DFT results

According to PBEsol ΔSCF on r²SCAN+rVV10 geometries, an O atom (bonded to 3 Cu of the surface) of reacted N2O (split into N2 (on Cu) and O (on Cu)) on uncovered (111) face of copper (θ = 1.14 nm⁻²) (remark: other products may be lower) has an O 1s core-level binding energy (CLBE, Fermi-level reference, aligned to one measured peak) of 529.06 eV.

According to PBE0-D3(BJ), the gas-phase reaction SiMe3(GeH3) → SiMe3 + GeH3 has a bond dissociation enthalpy, ΔH_298 of 306.7 kJ mol⁻¹ and an entropy of reaction at 298 K and 1 bar of 164 J/(mol K).

According to HISS, vacant O site in amorphous In–Zn oxide (In:Zn = 1:5) (per-site values, averaged) (remark: a learned potential made the glass; not checked against measurements) has a minimum single-hop barrier for vacancy migration, q = +2 of 0.66 eV.

According to RPBE on rescaled r²SCAN geometries, a substrate-free layer, 0.77 nm thick, parallel to the (100) plane of NiSi (#62) (12 atomic layers, Si termination top and bottom, bulk-truncated d_12(Si–Ni) = 0.87 Å, ordered N adatoms (5.4 nm⁻²) on the top face only) (remark: partly reconstructed from the ideal cut) has a density of states at the Fermi energy per conductor atom of 0.376 states/(eV atom).

At the r²SCAN+rVV10 level, non-polar orthorhombic (Pbcn) HfO2 with Zr on 50% of the cation sites, with the dopants filling adjacent cation planes in turn, normal to the polar phase's a axis (Hf16Zr16O64 cell at its equilibrium lattice parameters) shows a volume per cation site of 36.69 Å3.

At the r²SCAN+rVV10//rev-vdW-DF2 level, the reaction Rh(cod)(Cp)* → Rh(cyclo[CCHCHCHCH])(cod)* + H* on Rh(211) (cod: 1,5-cyclooctadiene) (remark: this method puts whole depositions too far uphill; the slab's lower magnetic state isn't used) shows a ΔE_r (each adsorbed species calculated separately) of -1.21 eV.

According to ωB97X-D3(BJ), gaseous GaMe(NEt2)⁻ (singlet, anion of: (diethylamido)(methyl)gallium) has an E_ZPE of 4.688 eV.

At the PBEsol ΔSCF on r²SCAN+rVV10 geometries level, an O atom (bonded to H and C) of intact adsorbed EtCOOH on clean NiAl(110) surface (θ = 1.08 nm⁻²) (remark: its lab check passed, but had no case like this) shows an O 1s core-level binding energy (CLBE, Fermi-level reference, aligned to one measured peak) of 533.61 eV.

According to PBEsol, gallium-site boron in GaInZnO4 (#160) (ordered model, q = +2, B relaxed off-site) has an interatomic distance between B and the closest of the oxygen atoms neighboring it or its unrelaxed position of 1.46 angstrom, a B–O bond-stretching force constant (closest O atom among the neighbours of B and of its original site) of 11.5 eV/Å², a distance r(B–O) to the 2nd nearest of the O atoms adjacent to B or to its site before relaxation of 1.52 angstrom, a spring constant for stretching between boron and the 2nd closest oxygen atom adjacent to it or to its initial position of 9.3 eV/Å², a B–O distance (3rd to 4th nearest O among the neighbors of B and of its initial site) of 1.52 angstrom and a B–O bond-stretching force constant (3rd to 4th closest O atoms among the neighbours of B and of its original site) of 5.5 eV/Å².

At the HSE06 level, the complex formed by a missing gallium atom and gallium-site boron in wurtzite GaN (#186) (charge -2, spin 1/2, about C1 symmetry, nucleus: B with 4 N at 1.60 to 1.66 Å, part of the defect, 1.6 Å from the atom with the most spin) shows a boron-11 quadrupole coupling constant (QCC) of -0.27 MHz, a η of 0.85, an integrated spin magnetization in the atom's Voronoi volume of -0.012 electrons, a l = 0 projected spin population in the atom's PAW sphere of -0.005 electrons and an integrated p spin density inside the atomic PAW sphere of -0.016 electrons.

At the r²SCAN + Landauer transport level, interstitial O at the asymmetric 61.9° grain boundary (1 -5 5)/(-7 -1 1) (Σ17) in bcc Mo (site ranked 3 of 60 from the most stable by a learned potential, 0.71 solute atoms per nm²) (remark: this method missed its lab check on pure metals' clean boundaries; the solute changed the boundary's structure) shows a Δγ_GB (specific resistance change from the clean GB) of 0.024 fΩ m², an area-normalized resistance of 0.976 fΩ m², a mean reflection coefficient for electrons arriving from the (1 -5 5) grain of 52.7 %, a mean reflection coefficient for electrons arriving from the (-7 -1 1) grain of 55.3 % and a Landauer conductance per unit cross-sectional area of 0.5532 ×10¹⁵ S/m².

According to DLPNO-CCSD(T)/CBS//B3LYP-D4 plus ωB97M-V/SMD solvation, aqueous Ge-H hydrolysis of the SiGe model cluster Ge(SiH3)F2-H by H2O (3 additional explicit water molecules, pure water, associative mechanism) (remark: this method missed its lab check) has a Gibbs free energy of the reactant complex relative to the separated reactants at 25 °C of 24.0 kJ mol⁻¹, a ΔG‡(TS1) vs. separated reactants (Ge–O formation + H transfer, 25 °C) of 72.1 kJ mol⁻¹, a Gibbs free energy change for forming the intermediate adduct from the separated reactants at 25 °C of 48.7 kJ mol⁻¹, a Gibbs free energy ΔG at 25 °C of the second transition state, in which the Ge–H bond breaks and hydrogen is transferred, referenced to infinitely separated reactants of 134.0 kJ mol⁻¹ and a Gibbs free energy of the product complex relative to the separated reactants at 25 °C of 11.0 kJ mol⁻¹.

According to ωB97M-V with measured sublimation enthalpies and rev-vdW-DF2's formation energy of the solid, the reaction Pt(MeCp)(CH3)3(g) + SiH4(g) → PtSi(s) + cyclo[C(CH2)CHCHCHCH](g) + 3/2 C2H4(g) + 4 H2(g) (remark: this method missed its lab check) has a ΔH_r at 298 K of -0.60 eV.

According to RPBE//rev-vdW-DF2, the reaction 3 Ir(EtCp)(cod)(g) + 5 SiH3N(CH3)2(g) → Ir3Si5(s) + 3 cyclo[C(CHCH3)CHCHCHCH](g) + 3 CHCCCH(g) + 17/2 C2H2(g) + 5 HCN(g) + 28 H2(g) (cod: 1,5-cyclooctadiene) (remark: this method missed its lab check, putting depositions too far uphill) has a ΔE_elec of reaction of 40.17 eV, a Δ_rG at 200 °C, p_i = 1 bar for every gas of 6.98 eV, a Δ_rG at 300 °C, p_i = 1 bar for every gas of 1.36 eV and a Δ_rG at 400 °C, p_i = 1 bar for every gas of -4.35 eV.

At the r2SCAN level, an excess Zn atom dissolved in fluorosilicate glass (SiOF) at 7% F (charge state +1, averaged over the lowest-energy site in each cell) (remark: this method missed its lab check; the glass is a bond-switching model) shows a distance from Zn to its nearest neighbor of 2.18 angstrom.

At the r²SCAN+SOC level, Cu4Y3Si4 (#71) (r2SCAN-relaxed structure, a < b < c) shows a ballistic-limit conductance per cross-sectional area, current crossing the (111) plane of 0.292 ×10¹⁵ S/m².

At the LDA level, 8-layer WSe2 with AbA BcB CaC AbA BcB CaC AbA BcB stacking (stacking order: bottom → top, anions: uppercase) (remark: not checked against measurements) shows an electrostatic potential offset of layer 2 relative to layer 1 (averaged over each layer's atoms, layers labelled from the bottom) of -52.1 mV, an electrostatic potential offset of layer 3 relative to layer 2 (averaged over each layer's atoms, layers labelled from the bottom) of -65.8 mV, an electrostatic potential offset of layer 4 relative to layer 3 (averaged over each layer's atoms, layers labelled from the bottom) of -65.7 mV, an electrostatic potential offset of layer 5 relative to layer 4 (averaged over each layer's atoms, layers labelled from the bottom) of -65.5 mV, an electrostatic potential offset of layer 6 relative to layer 5 (averaged over each layer's atoms, layers labelled from the bottom) of -65.6 mV and an electrostatic potential offset of layer 7 relative to layer 6 (averaged over each layer's atoms, layers labelled from the bottom) of -65.7 mV.

According to harmonic transition-state theory on rev-vdW-DF2, the reaction CH3CHCH* → CH2CHCH* + H* on Co/Si-terminated CoSi2(110) (remark: this method missed its lab check on barriers) has a log10 k_f(200 °C) in s⁻¹ of 4.2, a log10 k_f(300 °C) in s⁻¹ of 5.6, a log10 k_f(400 °C) in s⁻¹ of 6.6 and a log10 of the backward rate constant in site⁻¹ s⁻¹ at 300 °C and unit coverages of 6.0.

At the r2SCAN level, a substrate-free layer, 0.65 nm thick, parallel to the (100) plane of TiSi (#62) (atomic layers: 8, termination: Ti on Si (both faces), unrelaxed first interlayer spacing: 0.86 Å, temperature: 300 K, current direction: [010]) (remark: not checked against measurements; very sensitive to the Fermi level) shows a conductance per unit width in the ballistic limit of 0.641 G₀/nm, a Sharvin conductance per unit area of 0.0763 ×10¹⁵ S/m², a specific ballistic conductance (G/A) divided by its bulk value of 0.303 and a conductivity normalised by its bulk value at the same constant τ of 0.156.

At the r2SCAN level, w-AlN with 50% Sc on the cation sublattice, ordered as complete columns parallel to c (fully relaxed Al24Sc24N48 supercell, single-domain) (remark: functionals disagree widely) shows a piezoelectric constant e33 of 3.30 C/m2.

At the r²SCAN+rVV10 level, Si-doped tetragonal ZrO2 (P42/nmc) with 6.25% of the cation sites substituted (epitaxially strained to the (111) plane of the polar phase at -3% biaxial strain, in its own lowest-energy orientation, single Zr30Si2O64 SQS) (remark: the tetragonal cell is distorted, and is tetragonal only on average) shows a Si effective coordination number of 4.0, a d_mean(Si), bond length of 1.668 angstrom, a Zr effective coordination number of 6.4, a d_mean(Zr), bond length of 2.133 angstrom, an O effective coordination number of 3.0 and a d_mean(O), bond length of 2.073 angstrom.

At the r²SCAN + Boltzmann transport with a constant mean free path level, SnSc3B (#221) (geometry optimized at the r²SCAN level) (remark: this method missed its lab check; the mean Hall coefficient's sign depends on the scattering that is assumed; the bands' parts of the mean Hall coefficient nearly cancel, so unequal scattering could change even its sign) shows an ordinary R_H at 295 K (low-field limit, negative if electron-like) of 4.22 ×10⁻¹⁰ m³/C.

According to CCSD(T)//ωB97X-D3(BJ), dissociative electron capture by gaseous PdOBr to give PdBr⁻ and atomic oxygen (remark: not checked against measurements) has a minimum energy thermochemically required for the reaction at 0 K of 0.31 eV.

At the r2SCAN level, a substrate-free layer, 0.55 nm thick, parallel to the (100) plane of IrSi (#62) (atomic layers: 6, termination: Si on Ir (both faces), unrelaxed first interlayer spacing: 1.00 Å, temperature: 300 K, current direction: [001]) (remark: not checked against measurements) shows a conductance per unit width in the ballistic limit of 3.18 G₀/nm, a Sharvin conductance per unit area of 0.444 ×10¹⁵ S/m², a specific ballistic conductance (G/A) divided by its bulk value of 1.40 and a conductivity normalised by its bulk value at the same constant τ of 1.58.

At the a collision-limit estimate on r²SCAN-D4//PBE0-D3(BJ) level, the gas-phase reaction Nb(CF3)Cl4 → NbCl4 + CF3 (remark: not checked against measurements) shows an upper-limit estimate of log10(k_∞ / s⁻¹) at T = 200 °C of 3.0, an upper-limit estimate of log10(k_∞ / s⁻¹) at T = 300 °C of 5.8 and an upper-limit estimate of log10(k_∞ / s⁻¹) at T = 400 °C of 7.7.

At the LAK level, CdPd5P (#123) (geometry optimized at the r²SCAN level) shows an average Fermi velocity of 6.96 ×10⁵ m/s.

At the r²SCAN on HSE06 geometries level, oxygen-site carbon in α-quartz SiO2 (charge 0, spin 1, about C1 symmetry, nucleus: C with 2 Si at 1.79 Å, part of the defect and with the most spin) (remark: in a test radical the isotropic part was over 25% off the all-electron value) shows a carbon-13 contact hyperfine coupling of 160 MHz and a dipolar ¹³C hyperfine coupling constant T (A∥ = a_iso + 2T) of -37.2 MHz.

According to r²SCAN ΔSCF, an In atom (with a share of the trapped electrons; neighbours O at 2.08, 2.11, 2.24 and 2.27 Å; nearest metal In at 2.81 Å; 5.21 Å from the defect) at interstitial H (charge -1; as a hydroxyl; nearest metals In at 2.6 Å, In at 2.6 Å, Ga at 2.7 Å, Zn at 2.8 Å and In at 3.1 Å) in In-Ga-Zn oxide (amorphous, 3:1:2 metal atomic ratio) (remark: not checked against measurements; a learned potential made the glass; it may ionize in a larger cell; metals trap two of the electrons, and in HSE06 such forms are almost never as stable as charge +1; without the cell's charged background, about 0.2 eV higher per unit of positive charge) has an In 3d core-level shift (CLS) from the mean In binding energy in the pristine film of -0.25 eV.

According to ωB97M-V//r²SCAN+rVV10, the reaction Zr* + 2 BCl3(g) → [2 B in Zr's place, with 2 Cl adsorbed]* + ZrCl4(g) at a top Zr atom (originally bonded to 6 O) on bare monoclinic ZrO2(-111) (1.33 nm² cell) (remark: not checked against measurements) has a ΔE_conv of -5.01 eV.

According to rev-vdW-DF2 on r²SCAN+rVV10 geometries, one Pt adatom on free-standing monolayer 1H-MoS2 with one Mo replaced by Re (remark: the same calculation in r2SCAN+rVV10 missed its lab check; a lower state that displaces an atom of the sheet isn't counted) has an adsorption energy at the most stable site, relative to the isolated atom (positive = bound) of 3.14 eV and a ΔE at the most stable site, relative to an adatom on the defect-free sheet of -0.06 eV.

At the rev-vdW-DF2 level, CsCl-type RuSi(110) slab with Ru/Si termination and a SiH adsorbate layer (lateral cell area: 0.97 nm²) (remark: not checked against measurements; at best metastable in rev-vdW-DF2) shows an E_form per adsorbate (mean, 9.3 nm⁻², reference states SiH4(g), H2(g)) of -0.58 eV.

According to CCSD(T)//ωB97X-D3(BJ), gaseous Bi(OMe) (name: methoxobismuth) (remark: not checked against measurements) has a vertical IE of 7.61 eV, an adiabatic IP of 7.57 eV, a vertical electron affinity EA_v of 1.08 eV, an adiabatic electron affinity (EA_a) of 1.26 eV and a first VDE of the corresponding monoanion of 1.25 eV.